Simulation summary

With G0W0@r2SCAN (with r2SCAN's spin-orbit coupling added), we obtain for spinel Ga$_2$ZnO$_4$ (No. 227) a calculated least direct gap by G0W0 with spin-orbit coupling of 5.23 eV and a calculated excess of the least direct gap over the band gap by G0W0 with spin-orbit coupling of 0.25 eV.
Calculations on YPO$_4$·2H$_2$O (No. 15) with G0W0@r2SCAN (with r2SCAN's spin-orbit coupling added) yield a calculated least direct gap by G0W0 with spin-orbit coupling of 9.35 eV and a calculated excess of the least direct gap over the band gap by G0W0 with spin-orbit coupling of 0.06 eV.
Calculations on Ti$_8$O$_{13}$ (No. 148) with G0W0@r2SCAN yield a calculated least direct gap by G0W0 with spin-orbit coupling of 0.57 eV and a calculated excess of the least direct gap over the band gap by G0W0 with spin-orbit coupling of 0.08 eV.
Calculations on Be$_2$MgTe$_3$ (No. 9) with G0W0@r2SCAN (with r2SCAN's spin-orbit coupling added) yield a calculated least direct gap by G0W0 with spin-orbit coupling of 3.65 eV and a calculated excess of the least direct gap over the band gap by G0W0 with spin-orbit coupling of 0.55 eV.